r²SCAN run on orthorhombic PtGeSe [Pca21] finished: hole effective mass along the b axis = 0.25 m_e, m*h,a = 0.32 m_e, c-axis hole mass mh,c = 0.60 m_e
r2SCAN+rVV10 run on tetragonal ordered Rb1.5K0.5Po [P-4m2] finished: mh* (ab plane) = 18 m_e, c-axis hole mass mh,c = 9.4 m_e
r2SCAN+rVV10 run on rhombohedral ordered CdTe0.2S0.8 [R3m] finished: mh* (ab plane) = 0.49 m_e
r²SCAN run on orthorhombic Li2CdSiO4 [Pmn21] finished: c-axis hole mass mh,c = 1.2 m_e, m*h,a = 4.0 m_e, hole effective mass along the b axis = 16 m_e
r²SCAN run on monoclinic LaPdF7 [P21/c] finished: m* of holes at 8° from the normal to (100) = 5.1 m_e, hole effective mass along the b axis = 9.0 m_e, hole mass 8° off the c-axis = 11 m_e
r2SCAN+U+rVV10 run on monoclinic LiTiI4 [P2/m] finished: hole effective mass along the b axis = 1.5 m_e, hole mass 23° off the c-axis = 2.4 m_e, mh* at 20° from [101] = 5.0 m_e
r²SCAN run on rhombohedral Cs2Cu3HfF12 [R-3m] finished: mh* (ab plane) = 16 m_e, c-axis hole mass mh,c = 10 m_e
r2SCAN+U run on monoclinic Ba2AgCo3F12 [C2/m] finished: hole effective mass mh* at 24° from the (001) normal = 17 m_e, hole effective mass along the b axis = 39 m_e